With DFT-PBEsol, we obtain for cubic cadmium peroxide (under biaxial strain of -1.2% in the (110) plane) an average volume per atom of 12 A^3/atom.

With DFT-HSE06, we obtain for tin aluminum fluoride (SnAlF5) (Immm) a D_calc of 3.802 g/cc, a mean NN distance of 1.880 Å, a lattice parameter a of 3.744 Å, a length of lattice vector b of 6.858 Å, a c lattice constant of 8.188 Å and an average Sn-site bond length (2 nearest neighbors) of 2.325 Å.

Calculations on SnSi3O8 (Pmmm) with DFT-r2SCAN yield an electron band mass of 0.38 m₀.

Calculations on SbAsO4 (I41/a) with HSE06@PBE yield a computed E_g (direct) of 3.471 eV.